Computed values

compound & system & method & remark & result \\
\hline
TiN (100), bare & reaction MoO2Cl2 → MoO2Cl* + Cl* at a full inhibitor layer of hexafluoroacetylacetone (enol) (bound by Hhfac → C5HO2F6* + ½ H2; 2.8 per nm²), 1.78 nm² cell, gas at 10 Pa & transition-state theory on r2SCAN+rVV10 & not checked against measurements; an unconfirmed saddle; its electronic state is in doubt; the product can fall back, so it assumes a further step that takes 1 s; with estimated vibrations & base-10 logarithm of the per-site net rate in s⁻¹ at 250 °C, assuming no competing reactions -15.8; base-10 logarithm of the per-site net rate in s⁻¹ at 400 °C, assuming no competing reactions -15.4; base-10 logarithm of the per-site net rate in s⁻¹ at 550 °C, assuming no competing reactions -15.2 \\
a-SiO₂ with an OH site density of 4.1 sites/nm² & reaction Ru(PhEt)(Et-chd) → Ru(PhEt)* + Et-chd (Ru(PhEt)(Et-chd) = (1-ethyl-1,4-cyclohexadiene)(ethylbenzene)ruthenium) at a full inhibitor layer of butylphosphonic acid (bound by BuPO3H2 + OH* → PC4H10O3* + H2O; 3.4 per nm²), 1.45 nm² cell, gas at 10 Pa & transition-state theory on r2SCAN+rVV10 & not checked against measurements; a spectator ligand has slipped on or left its metal; from a constrained structure, not a true saddle; one patch of a glass that a learned potential made; the constraint may raise the top; the slab has a lower form; the true top may be higher; with estimated vibrations & base-10 logarithm of the per-site net rate in s⁻¹ at 150 °C, assuming no competing reactions -43.1; base-10 logarithm of the per-site net rate in s⁻¹ at 250 °C, assuming no competing reactions -35.3; base-10 logarithm of the per-site net rate in s⁻¹ at 350 °C, assuming no competing reactions -30.0 \\
a-Si₃N₄ slab terminated by NH₂ (4.3 nm⁻²) and NH (4.3 nm⁻²) & reaction Ru(PhEt)(Et-chd) → Ru(PhEt)* + Et-chd (Ru(PhEt)(Et-chd) = (1-ethyl-1,4-cyclohexadiene)(ethylbenzene)ruthenium) at a full inhibitor layer of acetylacetone (enol) (bound by Hacac + NH2* → C5H7O2* + NH3; 3.4 per nm²), 1.16 nm² cell, gas at 10 Pa & transition-state theory on rev-vdW-DF2//r2SCAN+rVV10 & not checked against measurements; crowded by its periodic images; from a constrained structure, not a true saddle; its edge-sharing tetrahedra may be unusually reactive; one patch of a glass that a learned potential made; the final products' energy is unknown; the slab has a lower form; with estimated vibrations & base-10 logarithm of the per-site net rate in s⁻¹ at 150 °C, assuming no competing reactions -59.2; base-10 logarithm of the per-site net rate in s⁻¹ at 250 °C, assuming no competing reactions -47.7; base-10 logarithm of the per-site net rate in s⁻¹ at 350 °C, assuming no competing reactions -39.9 \\
a-Al₂O₃ with an OH site density of 7.2 sites/nm² & reaction O-H* + MoCp2H2 → O-MoH2(C5H5)* + CpH (MoCp2H2 = bis(cyclopentadienyl)dihydridomolybdenum) at a full inhibitor layer of bis(dimethylamino)dimethylsilane (bound by SiMe2(NMe2)2 + H* → SiC4H12N* + C2H7N; 1.8 per nm²), less one molecule per cell,, 1.11 nm² cell, gas at 10 Pa & transition-state theory on r2SCAN+rVV10 & not checked against measurements; one patch of a glass that a learned potential made; the slab has a lower form; with estimated vibrations & base-10 logarithm of the per-site net rate in s⁻¹ at 150 °C, assuming no competing reactions -11.7; base-10 logarithm of the per-site net rate in s⁻¹ at 250 °C, assuming no competing reactions -9.7; base-10 logarithm of the per-site net rate in s⁻¹ at 350 °C, assuming no competing reactions -8.4 \\
bare Mo(110) surface & reaction InMe3 → InMe2* + Me* (InMe3 = trimethylindium) at a full inhibitor layer of butanethiol (bound by BuSH → C4H9S* + ½ H2; 5.9 per nm²), less one molecule per cell,, 1.54 nm² cell, gas at 10 Pa & transition-state theory on r2SCAN+rVV10 & not checked against measurements; from a constrained structure, not a true saddle; other bonds change too; the inhibitors move aside, over an unknown barrier; the top may be a constrained point on the way into the layer; with estimated vibrations & base-10 logarithm of the per-site net rate in s⁻¹ at 150 °C, assuming no competing reactions -4.5; base-10 logarithm of the per-site net rate in s⁻¹ at 250 °C, assuming no competing reactions -3.9; base-10 logarithm of the per-site net rate in s⁻¹ at 350 °C, assuming no competing reactions -3.5 \\
bare Cu(111) surface & reaction C4H10N* → C4H9N + H* at a full inhibitor layer of butylamine (bound by BuNH2 → C4H10N* + ½ H2; 6.1 per nm²), 1.48 nm² cell & transition-state theory on rev-vdW-DF2//r2SCAN+rVV10 & r2SCAN+rVV10 missed its lab check on layers' densities and losses & base-10 logarithm of the per-site net rate in s⁻¹ at 150 °C, assuming no competing reactions 1.8; base-10 logarithm of the per-site net rate in s⁻¹ at 250 °C, assuming no competing reactions 4.0; base-10 logarithm of the per-site net rate in s⁻¹ at 350 °C, assuming no competing reactions 5.5; base-10 logarithm of the per-site net rate in s⁻¹ at 450 °C, assuming no competing reactions 6.6 \\
bare Ru(0001) surface & reaction [C4H9S]* + Ru(tmm)(CO)3 → [C4H9S]Ru(tmm)(CO)2* + CO (Ru(tmm)(CO)3 = tricarbonyl(trimethylenemethane)ruthenium) at a full inhibitor layer of butanethiol (bound by BuSH → C4H9S* + ½ H2; 5.7 per nm²), 1.57 nm² cell, gas at 10 Pa & transition-state theory on optB88-vdW//r2SCAN+rVV10 & not checked against measurements; from a constrained structure, not a true saddle; the final products' energy is unknown; with estimated vibrations & base-10 logarithm of the per-site net rate in s⁻¹ at 150 °C, assuming no competing reactions -75.1; base-10 logarithm of the per-site net rate in s⁻¹ at 250 °C, assuming no competing reactions -61.0; base-10 logarithm of the per-site net rate in s⁻¹ at 350 °C, assuming no competing reactions -51.4 \\
Ge(100)-(2×1) with two H per dimer, one on each dimer atom & reaction Ge-H* + SiH4 → Ge-SiH3* + H2, 1.28 nm² cell, gas at 10 Pa & transition-state theory on rev-vdW-DF2//r2SCAN+rVV10 & this method missed its lab check on sticking probabilities; other bonds change too & base-10 logarithm of the per-site net rate in s⁻¹ at 150 °C, assuming no competing reactions -14.5; base-10 logarithm of the per-site net rate in s⁻¹ at 250 °C, assuming no competing reactions -11.3; base-10 logarithm of the per-site net rate in s⁻¹ at 350 °C, assuming no competing reactions -9.1; base-10 logarithm of the per-site net rate in s⁻¹ at 450 °C, assuming no competing reactions -7.4 \\
OH-terminated a-WO₃ (4.1 OH/nm²) as a model for tungsten native oxide & reaction HfCp(NMe2)3 → Hf(C5H5)(NMe2)2* + NMe2* (HfCp(NMe2)3 = (cyclopentadienyl)tris(dimethylamido)hafnium), 1.46 nm² cell, gas at 10 Pa & transition-state theory on optB88-vdW//r2SCAN+rVV10 & r2SCAN+rVV10 missed its lab check on sticking probabilities; one patch of a glass that a learned potential made; the product can fall back, so it assumes a further step that takes 1 s; with estimated vibrations & base-10 logarithm of the per-site net rate in s⁻¹ at 150 °C, assuming no competing reactions 1.8; base-10 logarithm of the per-site net rate in s⁻¹ at 250 °C, assuming no competing reactions 0.2; base-10 logarithm of the per-site net rate in s⁻¹ at 350 °C, assuming no competing reactions -2.6; base-10 logarithm of the per-site net rate in s⁻¹ at 450 °C, assuming no competing reactions -4.7 \\
bare W(110) surface & reaction [S]* + HfCp(OMe)3 → OMe* + [S]Hf(C5H5)(OMe)2 (HfCp(OMe)3 = (cyclopentadienyl)trimethoxohafnium) at a full inhibitor layer of butanethiol (bound by BuSH → C4H9* + S* + ½ H2; 2.7 per nm²), 1.48 nm² cell, gas at 10 Pa & transition-state theory on r2SCAN+rVV10 & not checked against measurements; no saddle was found; the products lie above the transition state; with estimated vibrations & base-10 logarithm of the per-site net rate in s⁻¹ at 150 °C, assuming no competing reactions -49.1; base-10 logarithm of the per-site net rate in s⁻¹ at 250 °C, assuming no competing reactions -39.1; base-10 logarithm of the per-site net rate in s⁻¹ at 350 °C, assuming no competing reactions -32.3 \\
amorphous TiO2 with 4.1 OH per nm² & reaction O-H* + MoCl5 → O-MoCl4* + HCl at a full inhibitor layer of acetylacetone (enol) (bound by Hacac + OH* → C5H7O2* + H2O; 2.0 per nm²), 1.46 nm² cell, gas at 10 Pa & transition-state theory on r2SCAN+rVV10 & not checked against measurements; one patch of a glass that a learned potential made; with estimated vibrations & base-10 logarithm of the per-site net rate in s⁻¹ at 250 °C, assuming no competing reactions 3.2; base-10 logarithm of the per-site net rate in s⁻¹ at 400 °C, assuming no competing reactions 2.3; base-10 logarithm of the per-site net rate in s⁻¹ at 550 °C, assuming no competing reactions 1.7 \\